crystal; space group; method; result
Hf2ZrP; Cmcm, no. 63; r²SCAN; "average atomic basin volume of hafnium from Bader analysis 19.1 Å^3; average atomic basin volume of zirconium from Bader analysis 17.6 Å^3; average atomic basin volume of phosphorus from Bader analysis 21.7 Å^3"
Sr2MoO4; Immm, no. 71; r2SCAN+U; "average atomic basin volume of strontium from Bader analysis 16.8 Å^3; average atomic basin volume of molybdenum from Bader analysis 10.0 Å^3; average atomic basin volume of oxygen from Bader analysis 14.1 Å^3"
CaLaMnTiO6; Pc, no. 7; r2SCAN+U; "average atomic basin volume of calcium from Bader analysis 11.6 Å^3; average atomic basin volume of lanthanum from Bader analysis 17.1 Å^3; average atomic basin volume of manganese from Bader analysis 7.6 Å^3; average atomic basin volume of titanium from Bader analysis 6.7 Å^3; average atomic basin volume of oxygen from Bader analysis 12.4 Å^3"
Ag3Cd2RuO6; C2/m, no. 12; r²SCAN; "average atomic basin volume of silver from Bader analysis 21.2 Å^3; average atomic basin volume of cadmium from Bader analysis 14.3 Å^3; average atomic basin volume of ruthenium from Bader analysis 9.8 Å^3; average atomic basin volume of oxygen from Bader analysis 12.2 Å^3"
Y5ZrCu4; P4/mmm, no. 123; r²SCAN; "average atomic basin volume of yttrium from Bader analysis 17.5 Å^3; average atomic basin volume of zirconium from Bader analysis 34.2 Å^3; average atomic basin volume of copper from Bader analysis 24.9 Å^3"
TaMn2FeC; P4/mmm, no. 123; r²SCAN; "average atomic basin volume of tantalum from Bader analysis 14.3 Å^3; average atomic basin volume of manganese from Bader analysis 11.0 Å^3; average atomic basin volume of iron from Bader analysis 11.1 Å^3; average atomic basin volume of carbon from Bader analysis 8.6 Å^3"
Cu4OF5; P2/c, no. 13; r2SCAN+U; "average atomic basin volume of copper from Bader analysis 10.5 Å^3; average atomic basin volume of oxygen from Bader analysis 11.4 Å^3; average atomic basin volume of fluorine from Bader analysis 12.4 Å^3"
LaAuSbS; R-3m, no. 166; r2SCAN+rVV10; "average atomic basin volume of lanthanum from Bader analysis 22.0 Å^3; average atomic basin volume of gold from Bader analysis 28.9 Å^3; average atomic basin volume of antimony from Bader analysis 26.3 Å^3; average atomic basin volume of sulfur from Bader analysis 29.3 Å^3"
Sm2Mn2Fe15; R-3m, no. 166; r²SCAN; "average atomic basin volume of samarium from Bader analysis 17.6 Å^3; average atomic basin volume of manganese from Bader analysis 12.8 Å^3; average atomic basin volume of iron from Bader analysis 13.9 Å^3"
Sc5Zr5Bi6; Amm2; r²SCAN; "average atomic basin volume of scandium from Bader analysis 14.9 Å^3; average atomic basin volume of zirconium from Bader analysis 19.3 Å^3; average atomic basin volume of bismuth from Bader analysis 36.1 Å^3"
Sc4Zr3O12; P-1, no. 2; r²SCAN; "average atomic basin volume of scandium from Bader analysis 8.5 Å^3; average atomic basin volume of zirconium from Bader analysis 10.1 Å^3; average atomic basin volume of oxygen from Bader analysis 13.2 Å^3"
GaCrTiO6; P42nm, no. 102; r2SCAN+U; "average atomic basin volume of gallium from Bader analysis 6.9 Å^3; average atomic basin volume of chromium from Bader analysis 6.3 Å^3; average atomic basin volume of titanium from Bader analysis 6.8 Å^3; average atomic basin volume of oxygen from Bader analysis 11.5 Å^3"
CuTaF6; C2/m, no. 12; r2SCAN+rVV10; "average atomic basin volume of copper from Bader analysis 14.0 Å^3; average atomic basin volume of tantalum from Bader analysis 8.7 Å^3; average atomic basin volume of fluorine from Bader analysis 14.1 Å^3"
FeNi2RhN; P4/mmm, no. 123; r²SCAN; "average atomic basin volume of iron from Bader analysis 9.5 Å^3; average atomic basin volume of nickel from Bader analysis 9.9 Å^3; average atomic basin volume of rhodium from Bader analysis 16.9 Å^3; average atomic basin volume of nitrogen from Bader analysis 7.9 Å^3"
Ba2ZnN; Pnma, no. 62; r2SCAN+rVV10; "average atomic basin volume of barium from Bader analysis 30.6 Å^3; average atomic basin volume of zinc from Bader analysis 36.1 Å^3; average atomic basin volume of nitrogen from Bader analysis 18.1 Å^3"
RhAl5; I4/mcm; r²SCAN; "average atomic basin volume of rhodium from Bader analysis 36.7 Å^3; average atomic basin volume of aluminum from Bader analysis 12.4 Å^3"
PdAu3Zn6; P21/m; r²SCAN; "average atomic basin volume of palladium from Bader analysis 16.9 Å^3; average atomic basin volume of gold from Bader analysis 20.2 Å^3; average atomic basin volume of zinc from Bader analysis 12.1 Å^3"
La3Ni4Ge4; Immm, no. 71; r²SCAN; "average atomic basin volume of lanthanum from Bader analysis 21.6 Å^3; average atomic basin volume of nickel from Bader analysis 16.2 Å^3; average atomic basin volume of germanium from Bader analysis 20.8 Å^3"
Y3Ag2Zn7; R-3m; r²SCAN; "average atomic basin volume of yttrium from Bader analysis 16.9 Å^3; average atomic basin volume of silver from Bader analysis 20.5 Å^3; average atomic basin volume of zinc from Bader analysis 18.5 Å^3"
C18H18INOS; P-1, no. 2; r2SCAN+rVV10; "average atomic basin volume of carbon from Bader analysis 10.1 Å^3; average atomic basin volume of hydrogen from Bader analysis 6.3 Å^3; average atomic basin volume of oxygen from Bader analysis 14.5 Å^3; average atomic basin volume of nitrogen from Bader analysis 10.8 Å^3; average atomic basin volume of sulfur from Bader analysis 24.8 Å^3; average atomic basin volume of iodine from Bader analysis 55.8 Å^3"
Hf2Pd6Au; C2/m, no. 12; r²SCAN; "average atomic basin volume of hafnium from Bader analysis 12.6 Å^3; average atomic basin volume of palladium from Bader analysis 16.8 Å^3; average atomic basin volume of gold from Bader analysis 19.1 Å^3"
RbLiFe2Cl8; C2/m; r2SCAN+U+rVV10; "average atomic basin volume of rubidium from Bader analysis 29.0 Å^3; average atomic basin volume of lithium from Bader analysis 3.7 Å^3; average atomic basin volume of iron from Bader analysis 11.2 Å^3; average atomic basin volume of chlorine from Bader analysis 32.5 Å^3"
Na2MoF8; P1, no. 1; r²SCAN; "average atomic basin volume of sodium from Bader analysis 8.5 Å^3; average atomic basin volume of molybdenum from Bader analysis 7.4 Å^3; average atomic basin volume of fluorine from Bader analysis 14.1 Å^3"
C10H14B2CdCl4N2O4; P-1; r2SCAN+rVV10; "average atomic basin volume of nitrogen from Bader analysis 12.7 Å^3; average atomic basin volume of hydrogen from Bader analysis 3.9 Å^3; average atomic basin volume of cadmium from Bader analysis 15.7 Å^3; average atomic basin volume of boron from Bader analysis 2.0 Å^3; average atomic basin volume of carbon from Bader analysis 10.8 Å^3; average atomic basin volume of oxygen from Bader analysis 18.2 Å^3"